Calculated properties

SrCuMnTe₃ (P2₁/m), (010) slab, 6.2 Å thick film
functional: DFT (PBEsol)
WF: 3.8 eV

NiAgAl2 (P4/mmm), (110) surface, 8.2 Å film
functional: DFT-LDA
WF: 4.9 eV

Co₃Pt₄Ni₂, (100) slab, about 8 Å thick, orientation given in the ordered crystal's axes, with palladium in place of the outermost platinum
functional: HSE06 hybrid DFT
WF: 4.1 eV

BaSr₂In₃, (101) slab, around 8 Å thick, {310} surface in the parent cubic setting
functional: HSE06 hybrid DFT
remark: doubtful
WF: 2.9 eV

LaRuFeP₂ (I-4m2), (100) slab, 7.8 Å thick film
functional: HISS
WF: 4.2 eV

YNbSi (P4/nmm), (100) slab, 13.9 Å thick film
functional: SCAN+rVV10
WF: 3.8 eV

CaCdPb (P-62m), (10-10) slab, 20.0 Å thick film
functional: DFT-LDA
WF: 2.8 eV

HfGeTe (P4/nmm), (100) slab, 7.7 Å thick film
functional: r2SCAN meta-GGA
WF: 4.4 eV